| Compound | Space group | Functional | Remark | Energy of mixing from Cd4SSe2Te and Zn4SSe2Te in the Amm2 structure [meV/atom] |
|---|---|---|---|---|
| ZnCd7S2Se4Te2 | Imm2 | LDA | doubtful: it includes the strain energy of another functional's geometry | 21.37 |